transition-state theory on rev-vdW-DF2//r2SCAN+rVV10 gives the reaction [C2H6N]* + AlMe2(OiPr) → Me* + [C2H6N]AlMe(OiPr) (AlMe2(OiPr) = isopropoxodimethylaluminium) at a full inhibitor layer of bis(dimethylamino)dimethylsilane (bound by SiMe2(NMe2)2 → SiC4H12N* + C2H6N*; 1.3 per nm²) on bare W(110) (1.48 nm² cell, gas at 10 Pa) (remark: not checked against measurements; from a constrained structure, not a true saddle; the top may be a constrained point on the way into the layer; with estimated vibrations) a log10(k/s⁻¹) from the adsorbed state at 250 °C of -0.9.
transition-state theory on HSE06-D3(BJ)//r2SCAN+rVV10 gives the reaction [C3H4F3S]* + MoCl5 → Cl* + [C3H4F3S]MoCl4 at a full inhibitor layer of CF3C2H4SH (bound by CF3C2H4SH + NH2* → C3H4SF3* + NH3; 3.4 per nm²), less one molecule per cell, on NH2/NH-terminated amorphous Si3N4 (4.3 NH2/nm², 4.3 NH/nm²) (1.16 nm² cell, gas at 10 Pa) (remark: not checked against measurements; its edge-sharing tetrahedra may be unusually reactive; one patch of a glass that a learned potential made; the reference layer relaxed to a lower form; the slab has a lower form; with estimated vibrations) a log10(k/s⁻¹) from the adsorbed state at 400 °C of 4.0.
transition-state theory on optB88-vdW//r2SCAN+rVV10 gives the reaction Ru(tmm)(CO)3 → Ru(tmm)(CO)2* + CO (Ru(tmm)(CO)3 = tricarbonyl(trimethylenemethane)ruthenium) at a full inhibitor layer of aniline (bound by aniline → C6H6N* + H*; 1.4 per nm²), less one molecule per cell, on dehydrated surface of amorphous SiO2 bearing strained, exposed Si centers and 1.4 free OH groups per square nanometer (1.45 nm² cell, gas at 10 Pa) (remark: not checked against measurements; an unconfirmed saddle; one patch of a glass that a learned potential made; the slab has a lower form; with estimated vibrations) a log10(k/s⁻¹) from the adsorbed state at 250 °C of -3.7.
transition-state theory on ωB97M-V//r2SCAN+rVV10 predicts that the reaction ZrCl4 → ZrCl3* + Cl* on amorphous HfO2 surface with an OH density of 6.7 nm⁻² (1.19 nm² cell, gas at 10 Pa) (remark: r2SCAN+rVV10 missed its lab check on sticking probabilities; includes a surface proton's move; one patch of a glass that a learned potential made) has a log10(k/s⁻¹) from the adsorbed state at 250 °C of 4.7.
transition-state theory on optB88-vdW//r2SCAN+rVV10 predicts that the reaction [C2H3O2]* + HfCp(OMe)3 → OMe* + [C2H3O2]Hf(C5H5)(OMe)2* (HfCp(OMe)3 = (cyclopentadienyl)trimethoxohafnium) at a full inhibitor layer of acetic acid (bound by AcOH → C2H3O2* + ½ H2; 7.6 per nm²), less one molecule per cell, on bare Ru(0001) slab (1.57 nm² cell, gas at 10 Pa) (remark: not checked against measurements; from a constrained structure, not a true saddle; with estimated vibrations) has a log10(k/s⁻¹) from the adsorbed state at 250 °C of -0.5.
transition-state theory on ωB97M-V//r2SCAN+rVV10 gives the reaction O-H* + MoO2Cl2 → O-MoO2Cl* + HCl at a full inhibitor layer of butylphosphonic acid (bound by BuPO3H2 + OH* → PC4H10O3* + H2O; 4.5 per nm²) on hydroxylated m-ZrO2(-111) with 4.5 × 10¹⁴ bridging OH/cm² (1.33 nm² cell, gas at 10 Pa) (remark: not checked against measurements; from a constrained structure, not a true saddle; the reference layer relaxed to a lower form; with estimated vibrations) a log10(k/s⁻¹) from the adsorbed state at 400 °C of -15.7.
transition-state theory on rev-vdW-DF2//r2SCAN+rVV10 gives the reaction Ta(NMe2)5 → Ta(NMe2)4* + NMe2* (Ta(NMe2)5 = pentakis(dimethylamido)tantalum) on amorphous Al2O3 surface with an OH density of 7.2 nm⁻² (1.11 nm² cell, gas at 10 Pa) (remark: this method missed its lab check on sticking probabilities; a higher saddle may lie on the way; a lower path may exist; crowded by its periodic images; includes a rearrangement of the surface; one patch of a glass that a learned potential made; other bonds change too; the slab has a lower form; with estimated vibrations) a log10(k/s⁻¹) from the adsorbed state at 250 °C of -10.6.
transition-state theory on rev-vdW-DF2//r2SCAN+rVV10 gives the reaction [C5H4N]* + MoO2Cl2 → Cl* + [C5H4N]MoO2Cl* at a full inhibitor layer of pyridine (bound by pyridine → C5H4N* + ½ H2; 4.5 per nm²) on bare TiN(100) surface (1.78 nm² cell, gas at 10 Pa) (remark: not checked against measurements; from a constrained structure, not a true saddle; the adsorbed precursor is ionized, so this holds only at about one per cell; the top may be a constrained point on the way into the layer; with estimated vibrations) a log10(k/s⁻¹) from the adsorbed state at 400 °C of -5.7.
transition-state theory on rev-vdW-DF2//r2SCAN+rVV10 predicts that the reaction [C5H9O2]* + Ru(tmm)(CO)3 → [C5H9O2]Ru(tmm)(CO)2* + CO (Ru(tmm)(CO)3 = tricarbonyl(trimethylenemethane)ruthenium) at a full inhibitor layer of pivalic acid (bound by tBuCOOH → C5H9O2* + ½ H2; 3.4 per nm²) on bare Cu(111) slab (1.48 nm² cell, gas at 10 Pa) (remark: not checked against measurements; a higher saddle may lie on the way; an unconfirmed saddle; with estimated vibrations) has a log10(k/s⁻¹) from the adsorbed state at 250 °C of -15.0.
transition-state theory on rev-vdW-DF2//r2SCAN+rVV10 predicts that the reaction [C4H9O3P]H* + MoO2Cl2 → [C4H9O3P]MoO2Cl* + HCl at a full inhibitor layer of butylphosphonic acid (bound by BuPO3H2 → PC4H10O3* + ½ H2; 5.9 per nm²), less one molecule per cell, on bare Mo(110) slab (1.54 nm² cell, gas at 10 Pa) (remark: not checked against measurements; from a constrained structure, not a true saddle; the adsorbed precursor is ionized, so this holds only at about one per cell; the reference layer relaxed to a lower form; with estimated vibrations) has a log10(k/s⁻¹) from the adsorbed state at 400 °C of -6.3.
transition-state theory on rev-vdW-DF2//r2SCAN+rVV10 gives the reaction Ru(tmm)(CO)3 → Ru(tmm)(CO)2* + CO (Ru(tmm)(CO)3 = tricarbonyl(trimethylenemethane)ruthenium) at a full inhibitor layer of ethanol (bound by EtOH + OH* → C2H5O* + H2O; 4.7 per nm²), less one molecule per cell, on amorphous Ta2O5 surface with an OH density of 4.7 nm⁻² (1.27 nm² cell, gas at 10 Pa) (remark: not checked against measurements; a higher saddle may lie on the way; from a constrained structure, not a true saddle; one patch of a glass that a learned potential made; the constraint may raise the top; the slab has a lower form; with estimated vibrations) a log10(k/s⁻¹) from the adsorbed state at 250 °C of -21.0.
transition-state theory on optB88-vdW//r2SCAN+rVV10 gives the reaction [C4H10O3P]* + Ru(tmm)(CO)3 → [C4H10O3P]Ru(tmm)(CO)2* + CO (Ru(tmm)(CO)3 = tricarbonyl(trimethylenemethane)ruthenium) at a full inhibitor layer of butylphosphonic acid (bound by BuPO3H2 + OH* → PC4H10O3* + H2O; 5.6 per nm²), less one molecule per cell, on OH-covered Cu2O(100) (5.6 bridging OH per nm²), a model for native Cu oxide (1.43 nm² cell, gas at 10 Pa) (remark: not checked against measurements; from a constrained structure, not a true saddle; other bonds change too; the reference layer relaxed to a lower form; with estimated vibrations) a log10(k/s⁻¹) from the adsorbed state at 250 °C of -32.5.